Task: estimate the harmonic transition-state theory on rev-vdW-DF2 result for the reaction Co(acac)* + H* → Co* + Hacac* on Co(0001) (Hacac: acetylacetone (enol), acac: acetylacetonate) (remark: this method missed its lab check on barriers; only an estimate, as no saddle converged).
Answer: log10(k<sub>f</sub>/s⁻¹) at 200 °C, per site at unit coverages -2.7, log10(k<sub>f</sub>/s⁻¹) at 300 °C, per site at unit coverages 0.0, log10(k<sub>f</sub>/s⁻¹) at 400 °C, per site at unit coverages 2.0 and log10(k<sub>rev</sub>/s⁻¹) at 300 °C, per site at unit coverages 8.3

Q: What does harmonic transition-state theory on RPBE//rev-vdW-DF2 give for Rh(c-C(CHCH<sub>3</sub>)CHCHCHCH)* → Rh* + c-C(CHCH<sub>3</sub>)CHCHCHCH* on Rh(111)?
A: The log10 of the forward rate constant in s⁻¹ at 200 °C is 8.1, the log10 of the forward rate constant in s⁻¹ at 300 °C is 8.9, the log10 of the forward rate constant in s⁻¹ at 400 °C is 9.4 and the log10(k<sub>rev</sub>/s⁻¹) at 300 °C, per site at unit coverages is 9.1.

Task: estimate the harmonic transition-state theory on rev-vdW-DF2 result for the reaction CH3CHCH* → CH3CCH* + H* on Ru(10-15) (remark: this method missed its lab check on barriers).
Answer: log10 of the forward rate constant in s⁻¹ at 200 °C 12.2, log10 of the forward rate constant in s⁻¹ at 300 °C 12.4, log10 of the forward rate constant in s⁻¹ at 400 °C 12.5 and log10(k<sub>rev</sub>/s⁻¹) at 300 °C, per site at unit coverages 5.1

Q: What does harmonic transition-state theory on optB88-vdW//rev-vdW-DF2 give for the SiH<sub>3</sub>I* → SiH<sub>2</sub>I* + H* step on the Si-terminated IrSi(011) slab (axes b < a < c) (remark: the same calculation in rev-vdW-DF2 missed its lab check on barriers; the saddle has no imaginary mode on a rigid slab; it probably has a faster way to split; the saddle is mainly another motion than the bond's breaking)?
A: The log10 of the forward rate constant in s⁻¹ at 200 °C is 12.1, the log10 of the forward rate constant in s⁻¹ at 300 °C is 12.2, the log10 of the forward rate constant in s⁻¹ at 400 °C is 12.2, the log10(k<sub>rev</sub>/s⁻¹) at 300 °C, per site at unit coverages is 0.1 and the log10 of the reaction probability per incident gas molecule at 300 °C is 0.0.

Task: estimate the harmonic transition-state theory on RPBE//rev-vdW-DF2 result for the dissociation of adsorbed CH<sub>3</sub>CHO into adsorbed CH<sub>2</sub>CHO and H on Cu(111) (remark: the reactant is unbound in this method, so this means little).
Answer: log10 of the forward rate constant in s⁻¹ at 200 °C -2.5, log10 of the forward rate constant in s⁻¹ at 300 °C -0.1 and log10 of the forward rate constant in s⁻¹ at 400 °C 1.7

Task: estimate the harmonic transition-state theory on r2SCAN+rVV10//rev-vdW-DF2 result for the reaction CH3C(O)2CC(C)O* → CH3C(O)O* + CC(C)O* on Mo(110) (remark: the same calculation in rev-vdW-DF2 missed its lab check on barriers).
Answer: log10 of the forward rate constant in s⁻¹ at 200 °C 7.5, log10 of the forward rate constant in s⁻¹ at 300 °C 8.6, log10 of the forward rate constant in s⁻¹ at 400 °C 9.3 and log10(k<sub>rev</sub>/s⁻¹) at 300 °C, per site at unit coverages 6.5

Q: What does harmonic transition-state theory on r2SCAN+rVV10//rev-vdW-DF2 give for the reaction MoNI3* → MoI3* + N* on Mo/N-terminated β-Mo2N(001) (remark: the same calculation in rev-vdW-DF2 missed its lab check on barriers; the program warned about an electronic state; the barrier may be far too high, as the path may not begin at the reactant's lowest pose; only an estimate, as no saddle converged)?
A: The log10 of the forward rate constant in s⁻¹ at 200 °C is 1.3, the log10 of the forward rate constant in s⁻¹ at 300 °C is 3.3 and the log10 of the forward rate constant in s⁻¹ at 400 °C is 4.7.

Task: estimate the harmonic transition-state theory on r2SCAN+rVV10//rev-vdW-DF2 result for the reaction CH3OH* → CH2OH* + H* on Si-terminated Mo3Si(110) (remark: the same calculation in rev-vdW-DF2 missed its lab check on barriers; the barrier may be too low, as DFT didn't follow the whole path).
Answer: log10 of the forward rate constant in s⁻¹ at 200 °C -1.2, log10 of the forward rate constant in s⁻¹ at 300 °C 1.2, log10 of the forward rate constant in s⁻¹ at 400 °C 2.9, log10(k<sub>rev</sub>/s⁻¹) at 300 °C, per site at unit coverages 4.1 and log10 of the reaction probability per incident gas molecule at 300 °C -8.4

Q: What does harmonic transition-state theory on optB88-vdW//rev-vdW-DF2 give for the reaction tmeda* → CH3N(CH3)CH2CHN(CH3)CH3* + H* on Al/Ni-terminated NiAl(110) (tmeda: tetramethylethylenediamine) (remark: the same calculation in rev-vdW-DF2 missed its lab check on barriers)?
A: The log10 of the forward rate constant in s⁻¹ at 200 °C is 0.9, the log10 of the forward rate constant in s⁻¹ at 300 °C is 3.1, the log10 of the forward rate constant in s⁻¹ at 400 °C is 4.6, the log10(k<sub>rev</sub>/s⁻¹) at 300 °C, per site at unit coverages is 5.0 and the log10 of the reaction probability per incident gas molecule at 300 °C is -2.8.

Task: estimate the harmonic transition-state theory on rev-vdW-DF2 result for the formation of Al(CH<sub>3</sub>CH(CH<sub>2</sub>)CH<sub>3</sub>)3Br* and TiBr<sub>3</sub>* from Al(CH<sub>3</sub>CH(CH<sub>2</sub>)CH<sub>3</sub>)3* and TiBr<sub>4</sub>* on the Al termination of Al<sub>3</sub>Ti(110) (remark: this method missed its lab check on barriers; the program warned about an electronic state).
Answer: log10(k<sub>f</sub>/s⁻¹) at 200 °C, per site at unit coverages 7.3, log10(k<sub>f</sub>/s⁻¹) at 300 °C, per site at unit coverages 8.4, log10(k<sub>f</sub>/s⁻¹) at 400 °C, per site at unit coverages 9.2 and log10(k<sub>rev</sub>/s⁻¹) at 300 °C, per site at unit coverages 8.8

Q: What does harmonic transition-state theory on optB88-vdW//rev-vdW-DF2 give for the reaction BC* → B* + C* on Si-terminated tetragonal WSi2(112) (remark: the same calculation in rev-vdW-DF2 missed its lab check on barriers; the surface itself rearranges)?
A: The log10 of the forward rate constant in s⁻¹ at 200 °C is -5.4, the log10 of the forward rate constant in s⁻¹ at 300 °C is -2.2 and the log10 of the forward rate constant in s⁻¹ at 400 °C is 0.1.

Q: What does harmonic transition-state theory on optB88-vdW//rev-vdW-DF2 give for the reaction of adsorbed NH<sub>3</sub> with adsorbed F to form adsorbed NH<sub>2</sub> and HF on the N-terminated (10-11) surface of ε-TaN (remark: the same calculation in rev-vdW-DF2 missed its lab check on barriers; the saddle has no imaginary mode on a rigid slab; a reactant or product has no intact minimum)?
A: The log10(k<sub>f</sub>/s⁻¹) at 200 °C, per site at unit coverages is -9.2, the log10(k<sub>f</sub>/s⁻¹) at 300 °C, per site at unit coverages is -5.4 and the log10(k<sub>f</sub>/s⁻¹) at 400 °C, per site at unit coverages is -2.8.